DFT results

- heavily doped InSb (F-43m) with 1.56% substitution of Sb by Se ([Se] = 2.3×10²⁰ cm⁻³), ordered neutral dopants, r2SCAN+rVV10 lattice parameters of the pristine host, spin-orbit coupling neglected: LAK on r²SCAN geometries (remark: the same calculation in HSE06 missed its lab check) rise of the absorption edge (undoped host with as many electrons in rigid bands) 0.809 eV, optical effective mass (undoped host with as many electrons in rigid bands) 0.165 m_e, unscreened plasma energy (undoped host with as many electrons in rigid bands) 1.37 eV
- GaAs (F-43m) with Hg on 1.56% of the Ga sites (3.4×10²⁰ cm⁻³), periodic array of neutral dopants, at the undoped r2SCAN lattice, no spin-orbit coupling: TASK on r²SCAN geometries (remark: the same calculation in HSE06 missed its lab check) rise of the absorption edge 0.174 eV, optical effective mass of the holes 0.424 m_e, unscreened plasma energy 1.06 eV
- InAs (F-43m) with Ca on 3.12% of the In sites (5.6×10²⁰ cm⁻³), periodic array of neutral dopants, at the undoped r2SCAN+rVV10 lattice, no spin-orbit coupling: HSE06 on r²SCAN geometries (remark: this method missed its lab check) rise of the absorption edge (undoped host with as many holes in rigid bands) 0.387 eV, optical effective mass (undoped host with as many holes in rigid bands) 0.450 m_e, unscreened plasma energy (undoped host with as many holes in rigid bands) 1.30 eV
- C-doped InN (P63mc, 1.39% of In sites substituted, 4.5×10²⁰ cm⁻³), neutral dopants repeated periodically, r2SCAN lattice constants of the undoped host, site symmetry m (C_s), SOC neglected: LAK on r²SCAN geometries (remark: the same calculation in HSE06 missed its lab check) rise of the absorption edge (undoped host with as many electrons in rigid bands) 1.280 eV, optical effective mass (undoped host with as many electrons in rigid bands) 0.325 m_e, unscreened plasma energy (undoped host with as many electrons in rigid bands) 1.37 eV
- GaSb (F-43m) with Cd on 6.25% of the Ga sites (1.1×10²¹ cm⁻³), periodic array of neutral dopants, at the undoped r2SCAN+rVV10 lattice, no spin-orbit coupling: HSE06 on r²SCAN geometries (remark: this method missed its lab check) rise of the absorption edge 0.633 eV, optical effective mass of the holes 0.352 m_e, unscreened plasma energy 2.07 eV
- Zn2SnO4 (P4122) with 6.25% of the Zn sites occupied by Si (1.5×10²¹ cm⁻³), dopants: neutral and periodic, site neighbors: 4 O, lattice: undoped r2SCAN, site symmetry: 2, SOC: off: HSE06 on r²SCAN geometries (remark: this method missed its lab check; another form is close in energy, and other methods may prefer it) rise of the absorption edge (undoped host with as many electrons in rigid bands) 1.940 eV, optical effective mass (undoped host with as many electrons in rigid bands) 0.567 m_e, unscreened plasma energy (undoped host with as many electrons in rigid bands) 2.74 eV
- GaAlAs2:C (P-4m2, 6.25% of As sites, [C] = 1.4×10²¹ cm⁻³), chemically ordered alloy, periodic neutral impurities, r2SCAN lattice of the undoped host, spin-orbit coupling neglected: r2SCAN (remark: the same calculation in HSE06 missed its lab check) rise of the absorption edge 0.187 eV, optical effective mass of the holes 0.526 m_e, unscreened plasma energy 1.89 eV
- Pmc21 MgZnO2 doped with 1.3×10^21 cm^-3 Nb on Mg sites (6.25% substitution), chemically ordered alloy, periodic neutral impurities, r2SCAN lattice of the undoped host, spin-orbit coupling neglected: HSE06 on r²SCAN geometries (remark: this method missed its lab check) rise of the absorption edge (undoped host with as many electrons in rigid bands) 1.117 eV, optical effective mass (undoped host with as many electrons in rigid bands) 0.488 m_e, unscreened plasma energy (undoped host with as many electrons in rigid bands) 1.93 eV
- Zn2SnO4 (P4122) with 12.5% of the Sn sites occupied by Sb (1.5×10²¹ cm⁻³), periodic charge-neutral doping, pristine r2SCAN lattice constants, SOC not included: LAK on r²SCAN geometries (remark: the same calculation in HSE06 missed its lab check) rise of the absorption edge (undoped host with as many electrons in rigid bands) 1.357 eV, optical effective mass (undoped host with as many electrons in rigid bands) 0.466 m_e, unscreened plasma energy (undoped host with as many electrons in rigid bands) 2.14 eV
- MgZnO2 (Pmc21) with F on 1.56% of the O sites (6.6×10²⁰ cm⁻³), ordered alloy, periodic array of neutral dopants, site beside 2 Mg and 2 Zn, at the undoped r2SCAN lattice, site symmetry m, no spin-orbit coupling: r2SCAN (remark: the same calculation in HSE06 missed its lab check; another form is close in energy, and other methods may prefer it) rise of the absorption edge (undoped host with as many electrons in rigid bands) 0.760 eV, optical effective mass (undoped host with as many electrons in rigid bands) 0.439 m_e, unscreened plasma energy (undoped host with as many electrons in rigid bands) 1.44 eV
- GaAlAs2 (P-4m2) with Cd on 12.5% of the Ga sites (1.4×10²¹ cm⁻³), ordered alloy, periodic array of neutral dopants, at the undoped r2SCAN lattice, no spin-orbit coupling: HSE06 on r²SCAN geometries (remark: this method missed its lab check) rise of the absorption edge 0.372 eV, optical effective mass of the holes 0.518 m_e, unscreened plasma energy 1.91 eV
- ZnTe (F-43m) with I on 1.56% of the Te sites (2.8×10²⁰ cm⁻³), periodic array of neutral dopants, at the undoped r2SCAN+rVV10 lattice, no spin-orbit coupling: LAK on r²SCAN geometries (remark: the same calculation in HSE06 missed its lab check; the sampled k-points may miss some valleys) rise of the absorption edge (undoped host with as many electrons in jellium) 0.432 eV, optical effective mass (undoped host with as many electrons in jellium) 0.234 m_e, unscreened plasma energy (undoped host with as many electrons in jellium) 1.28 eV
- Ge (Fd-3m) with Zn on 1.56% of the Ge sites (6.8×10²⁰ cm⁻³), periodic array of neutral dopants, at the undoped r2SCAN lattice, no spin-orbit coupling, conduction band edge taken at L: LAK on r²SCAN geometries (remark: the same calculation in HSE06 missed its lab check; the Fermi level is uncertain) rise of the absorption edge 0.710 eV
- Ta-doped ZnO (P63mc, 1.39% of Zn sites substituted, 5.9×10²⁰ cm⁻³), periodic doping, neutral charge state, lattice vectors held at pristine r2SCAN values, 3m symmetry at the dopant, SOC off: LAK on r²SCAN geometries (remark: the same calculation in HSE06 missed its lab check; another form is close in energy, and other methods may prefer it) rise of the absorption edge (undoped host with as many electrons in rigid bands) 0.923 eV, optical effective mass (undoped host with as many electrons in rigid bands) 0.398 m_e, unscreened plasma energy (undoped host with as many electrons in rigid bands) 1.43 eV
- heavily doped CdTe (F-43m) with 6.25% substitution of Cd by Li ([Li] = 9.0×10²⁰ cm⁻³), ordered neutral dopants, r2SCAN+rVV10 lattice parameters of the pristine host, spin-orbit coupling neglected: LAK on r²SCAN geometries (remark: the same calculation in HSE06 missed its lab check) rise of the absorption edge (undoped host with as many holes in rigid bands) 0.373 eV, optical effective mass (undoped host with as many holes in rigid bands) 0.643 m_e, unscreened plasma energy (undoped host with as many holes in rigid bands) 1.39 eV
- heavily doped CdTe (F-43m) with 3.12% substitution of Cd by Cu ([Cu] = 4.5×10²⁰ cm⁻³), ordered neutral dopants, r2SCAN+rVV10 lattice parameters of the pristine host, spin-orbit coupling neglected: r2SCAN (remark: the same calculation in HSE06 missed its lab check) rise of the absorption edge 0.118 eV